DFT results

## a free-standing (110) film of 8 cation layers cut from polar orthorhombic (Pca21) ZrO2, polar axis c, with 1 × (3 O replaced by 2 N) on each face per 37 Å² cell
r2SCAN+rVV10 results
remark: not checked against measurements
deviation of the cation interplanar spacing d_1,2 from its bulk value (planes indexed from the surface, averaged over the two film surfaces): -9.9 %
deviation of the cation interplanar spacing d_2,3 from its bulk value (planes indexed from the surface, averaged over the two film surfaces): -1.2 %
deviation of the cation interplanar spacing d_3,4 from its bulk value (planes indexed from the surface, averaged over the two film surfaces): 2.9 %
deviation of the cation interplanar spacing d_4,5 from its bulk value (planes indexed from the surface, averaged over the two film surfaces): -1.2 %